According to r²SCAN+rVV10, Pm-3m Pd3Sn(111) on R-3c Al2O3(0001) (remark: this method failed a lab check: work of separation) has an ideal work of separation of 1.22 J/m². According to r²SCAN, ScNiGa2 on AlAs(001) has an areal energy density of the interface of 0.67 J/m². According to HSE06 with spin–orbit coupling, the GaSb–Ga$_{0.8125}$Al$_{0.1875}$Sb heterointerface on a (001) GaSb substrate has an electron barrier from the first layer into the second layer of 0.127 eV, a hole barrier from the first layer into the second layer of 0.084 eV, a theoretical band gap of the first layer of 0.589 eV and a theoretical band gap of the second layer of 0.800 eV. According to r²SCAN+rVV10, Ni(100) with a monoclinic HfZrO$_{4}$(001) overlayer (remark: this method missed its lab check) has a film material's bulk k-value (static, out-of-plane) of 19.9 and a bulk high-frequency dielectric constant of the film material along the film normal of 4.82. At the HSE level, substitutional O on the As site at the Au(001)/GaAs(001) interface (1.56×10¹⁴/cm²) (remark: an idealized interface; the same calculation in r2SCAN failed its lab check on Si and Ge) shows a Schottky barrier height for electrons of 0.56 eV and a p-type SBH of 0.79 eV. At the r²SCAN level, amorphous SiO$_{2}$/largely crystalline HfO$_{2}$ with an oxide layer of 3.6×10¹⁴ cations/cm², of which 50% are La and 50% are Zr (remark: a learned potential made the glass; this method failed its lab check) shows a V$_{th}$ shift of -0.257 V, a Δt (thickness added to the stack) of 1.384 angstrom and an excess energy per cation over the crystalline oxide of -0.177 eV. According to r²SCAN+rVV10 with HSE06 band edges, TiN(100)/CdP$_{2}$(100) (remark: this method failed a lab check: a barrier's change between two metals on one substrate) has an n-type SBH of 0.66 eV and a p-type SBH of 1.46 eV. At the r²SCAN level, largely disordered Cd3Pt on amorphous ZrO2 (remark: a learned potential made the glass; this method failed its lab check) shows an effective work function of 3.942 eV. According to r²SCAN+rVV10 with HSE06 band edges, AlGaAs$_{2}$(112) [zincblende (110)] on top of Bi$_{2}$GeO$_{5}$(100) has a hole barrier from the film into the substrate of 2.75 eV. According to r²SCAN+rVV10, the interface between Rh(111) and C49-type TiSi$_{2}$(001) (remark: this method failed its lab check) has an ideal work of separation of 4.85 J/m², a W$_{ad}$ (capped at 2γ_metal) of 4.85 J/m² and a Young contact angle θ$_{Y}$ of 35 °. At the r²SCAN level, WP$_{2}$ deposited on AlN(0001) shows an areal energy density of the interface of 2.25 J/m². According to r²SCAN with HSE06 band edges, TiCu$_{2}$Al deposited on diamond(111) (remark: this method failed its lab check) has an n-type SBH of 3.96 eV and a p-type SBH of 1.33 eV. According to r²SCAN+rVV10 with HSE06 band edges, PtSn(10$\bar{1}$1)/BaAl$_{2}$Te$_{4}$(100) (remark: this method failed a lab check: a barrier's change between two metals on one substrate) has an n-type SBH of 0.67 eV and a p-type SBH of 1.34 eV. According to r²SCAN+rVV10 with HSE06 band edges, MoO$_{3}$(100) on top of InSbS$_{3}$(001) has a hole barrier from the film into the substrate of -2.31 eV and an electron barrier from the substrate into the film of -1.26 eV. At the r²SCAN level, crystalline Pt3Mo on amorphous HfO2 with 7 O/nm² between them (remark: a learned potential made the glass; this method failed its lab check) shows an effective work function of 5.753 eV. At the r²SCAN level, a crystalline W$_{3}$TiN$_{4}$/a-HfO$_{2}$ stack, interfacial oxygen 7 nm⁻² (remark: a learned potential made the glass; this method failed its lab check) shows an effective work function of 5.115 eV. According to r²SCAN+rVV10, Al$_{4}$SiC$_{4}$(10$\bar{1}$0) with a ZrN(100) overlayer (remark: this method failed a lab check: work of separation) has an ideal work of separation of 2.08 J/m². At the r²SCAN+rVV10 with HSE06 band edges level, Te(10$\bar{1}$0) on top of tetragonal BaTiO$_{3}$(210) shows a hole barrier from the film into the substrate of 2.07 eV and an electron barrier from the substrate into the film of -0.80 eV. According to r²SCAN, NbGa$_{3}$ deposited on AlN(000$\bar{1}$) has an areal energy density of the interface of 1.86 J/m². According to HSE, NiSi$_{0.5}$Ge$_{0.5}$(010)/Si$_{0.5}$Ge$_{0.5}$(001), F interstitial at the interface (1.62×10¹⁴/cm²) (remark: another sort of site lies lower; a nearly equal site gives another shift; a lone dopant may differ; an idealized interface; the same calculation in r2SCAN failed its lab check) has a Schottky barrier height for electrons of 0.78 eV and a p-type SBH of 0.14 eV. According to r²SCAN+rVV10 with HSE06 band edges, YGe(010)/Sb$_{2}$Se$_{3}$(101) (remark: this method failed a lab check: a barrier's change between two metals on one substrate) has an n-type SBH of 0.75 eV and a p-type SBH of 0.59 eV. According to r²SCAN+rVV10 with HSE06 band edges, Al(100)/CoO(100) (remark: this method failed a lab check: a barrier's change between two metals on one substrate) has an n-type SBH of 2.07 eV and a p-type SBH of 1.54 eV. According to r²SCAN+rVV10 with HSE06 band edges, P-43m Cu3NbS4(110) on F-43m GaN(110) has a hole barrier from the film into the substrate of 0.69 eV and an electron barrier from the substrate into the film of 0.26 eV. At the r²SCAN with HSE06 band edges level, W deposited on F-terminated diamond(110) (remark: this method failed its lab check) shows an n-type SBH of 1.40 eV and a p-type SBH of 3.90 eV.